Calculated properties

NbCrN (space group P4/nmm)
functional: r2SCAN
density of states within about 0.4 eV of the Fermi energy: 0.368 states/eV per atom